Calculated properties

| compound | symmetry | functional | result |
|---|---|---|---|
| monoclinic Rb2KTl3Br6 | C2/m, No. 12 | r²SCAN+rVV10 | computed Eg^dir (with SOC) 3.38 eV |
| rhombohedral CsTlV2Br8 | R-3, No. 148 | r²SCAN+U+rVV10 shifted to the HSE06 gap | refractive index at 589 nm (E ⊥ c) 1.96; refractive index at 589 nm for light polarized along c 1.94 |
| hexagonal BaAgAs | P-6m2, No. 187 | r²SCAN+rVV10 | shear modulus G 31.7 GPa; E-modulus 79.3 GPa; Poisson coefficient 0.25; crystallographic density Dx 6.46 g/cc; bulk modulus B 52.1 GPa; A^U 0.34 |
| Mn3Ti3Sb2O16 | P1 | r²SCAN+U shifted to the HSE06 gap | n∞ 2.19; ε∞ 4.78; index of refraction at 589 nm 2.31; optical anisotropy Δn in the long-wavelength limit 0.191; 589 nm birefringence 0.222; direct absorption edge (α = 1 μm⁻¹) 2.33 eV |
| trigonal TlSb(AsO4)2 | P-3, No. 147 | DFT-r2SCAN | m*_DOS (electrons) 0.90 m_e; effective density of states in the conduction band at 300 K 2.2e+19 cm^-3; energy difference between the first and second conduction bands 1.88 eV; mh 4.1 m_e; valence-band density-of-states effective mass 7.7 m_e; effective density of states in the valence band at 300 K 5.4e+20 cm^-3 |
| Sr3CeFe2O9 | P-3m1 | r²SCAN+U | orbital-resolved DOS at EF for Sr 4d (eV⁻¹ per Sr atom) 0.001; orbital-resolved DOS at EF for Ce 5d (eV⁻¹ per Ce atom) 0.009; orbital-resolved DOS at EF for Ce 4f (eV⁻¹ per Ce atom) 0.085; orbital-resolved DOS at EF for Fe 3d (eV⁻¹ per Fe atom) 0.095; orbital-resolved DOS at EF for O 2p (eV⁻¹ per O atom) 0.075 |
| rhombohedral BaBiF6 | R-3m, No. 166 | DFT-r2SCAN | electron effective mass m* 2.00 m_e |
| monoclinic Ti16C5N3 | Cm, No. 8 | DFT-r2SCAN | computed band gap 0.00 eV |
| orthorhombic RbUTiTe5 | Pmma, No. 51 | r²SCAN+rVV10 | DOS at EF with SOC 0.30 per eV per atom |
| tetragonal Zr6Sn2O | P4/mnc, No. 128 | DFT-r2SCAN | Drude plasma frequency 2.25 eV; root-mean-square Fermi velocity 2.60 ×10⁵ m/s; ρλ 27.4 ×10⁻¹⁶ Ω m²; minimum unscreened plasma frequency 2.19 eV; Drude plasma energy (maximum over directions) 2.37 eV; resistivity–mean free path product along the best axis 25.0 ×10⁻¹⁶ Ω m² |
| hexagonal SrTiO3 | P6_3/mmc, No. 194 | r²SCAN with spin–orbit coupling | spin splitting of the valence band 0.00 meV; valence-band spin-splitting strength αv 0.00 eV Å; spin splitting of the conduction band 0.00 meV; coefficient α of the linear-in-k spin splitting in the conduction band 0.00 eV Å |
| tetragonal Mn2Pt9In | P4/mmm, No. 123 | DFT-r2SCAN | Vzz at the Mn nucleus -0.30 ×10²¹ V/m²; asymmetry parameter of the electric field gradient at Mn 0.00; magnitude of CQ(Mn) 2.41 MHz; highest zero-field quadrupole resonance frequency of the Mn nuclei 0.722 MHz; Vzz at the In nucleus 1.43 ×10²¹ V/m²; asymmetry parameter of the electric field gradient at In 0.00 |